formula; method; remark; reaction enthalpy at 298 K [kJ/mol]; Gibbs energy of reaction at 298 K and 1 bar [kJ/mol]; Gibbs energy of reaction at 500 K and 1 bar [kJ/mol]; Gibbs energy of reaction at 700 K and 1 bar [kJ/mol]
gas-phase reaction OsCp2 + H2O → OsCp(OH) + CpH; ωB97M-V//PBE0-D3(BJ); not checked against measurements; 267.1; 247; 234; 222
gas-phase reaction SiMe2Cl2 + NH3 → SiMeCl2(NH2) + CH4; ωB97M-V//PBE0-D3(BJ); -; -58.2; -59; -60; -60